Calculated properties

Crystal; Symmetry; Case; Method; Remark; Result
monoclinic zirconium dioxide; -; Fe_Zr, defect conc. 1E20/cm3, q = -1, 5 unpaired e⁻, directional avg., excl. free-carrier scattering; HSE06 (partly with r2SCAN force constants) + T-matrix and Boltzmann transport; "the same calculation in r2SCAN missed its lab check on dopants that give free carriers; the defect's scattering is probably a little low; leaves out scattering by the defect's spin or reorientation; the host's anharmonic force constants fit less well than usual"; "reduction of the lattice thermal conductivity at 300 K 14 %; added thermal resistivity at 300 K 15 m K/kW"
cation-deficient wurtzite ZnO with 6.25% of cation sites vacant to compensate Y on 12.5% of cation sites; -; unstressed, disorder represented by a single Zn39Y6O48 quasirandom cell; r2SCAN+rVV10; -; "volume per cation site 23.85 Å³; c/a ratio 1.609; mean internal parameter u 0.3772"
Ga-Zn-O in the amorphous phase (Ga:Zn at. ratio 1:5); -; "Zn atom (neighbours O at 1.77 and 1.80 Å; nearest metal Zn at 2.86 Å; 2.45 Å from the defect) at an O vacancy (charge +2; the missing O was bonded to 1 Ga and 2 Zn; nearest metals Ga at 1.8 Å, Zn at 2.1 Å, Zn at 2.5 Å, Zn at 3.2 Å and Zn at 3.6 Å)"; LAK on r2SCAN geometries; "such values missed their lab check; a learned potential made the glass"; "quadrupole coupling C_Q of ⁶⁷Zn -60.1 MHz; field-gradient asymmetry η 0.18"
Si (silicon); Fd-3m, #227; interstitial K at the perfect 60° dislocation, Burgers vector 1/2⟨110⟩, line along ⟨110⟩, glide plane (111), core structure: glide set, with a 5/7 ring and its core atoms paired along the line, one defect per 15.4 Å of line; r2SCAN; not checked against measurements; transition level above the bulk valence band (+1/-1, in the bulk) 0.56 eV